{"formula": "magnesium fluoride (MgF2)", "sg": "#10", "case": "temperature: 800", "xc": "PET-MAD, by classical dynamics", "average coefficient of linear thermal expansion between 300 K and 800 K from MD simulations using a universal machine-learning potential [×10⁻⁶ K⁻¹]": 5.9}